DFT results

With r²SCAN, we obtain for InHf4S8 (R3m) a net magnetic moment of 0.00 μB per atom.

With r²SCAN, we obtain for Sc2Hf3Sb3 (Cmcm) (remark: the magnetic order is undecided) a net magnetic moment of 0.00 μB per atom.

Calculations on triclinic Sc6Zr2Ta2C9 (P-1) with r²SCAN yield a net magnetic moment of 0.05 μB per atom.

Calculations on tetragonal Nb2Ni8InBi2 (I4/mmm) with r²SCAN yield a net magnetic moment of 0.00 μB per atom.

Calculations on monoclinic MgZn2Al2Te6 (C2) with r2SCAN+rVV10 yield a net magnetic moment of 0.00 μB per atom.

Calculations on hexagonal BC7 (P63/mmc) with r2SCAN+D4 yield a net magnetic moment of 0.00 μB per atom.

Calculations on monoclinic AgCuSiSe3 (Cc) with HSE yield a net magnetic moment of 0.00 μB per atom.

With r²SCAN, we obtain for orthorhombic Zr3C2 (Fddd) a net magnetic moment of 0.00 μB per atom.

With r²SCAN, we obtain for cubic Ce3N4 (I-43d) a net magnetic moment of 0.00 μB per atom.

Calculations on tetragonal Cr3Ru2CdGe (P4/nmm) with r²SCAN yield a net magnetic moment of 0.14 μB per atom.

With r2SCAN+U+rVV10, we obtain for MnScReO7 (P-3) (remark: the magnetic order is undecided) a net magnetic moment of 0.30 μB per atom.

With r²SCAN, we obtain for orthorhombic TbNiGe (Pnma) (remark: 4f moments left out) a net magnetic moment of 0.00 μB per atom.